Calculated properties

SrPbGeO4 (P212121) (at 600 K) was studied in r²SCAN, where its κL along a in a single 100 nm grain equals 0.85 W/(m·K), its b-axis κph within one 100 nm crystallite equals 0.84 W/(m·K) and its c-axis κph within one 100 nm crystallite equals 0.92 W/(m·K).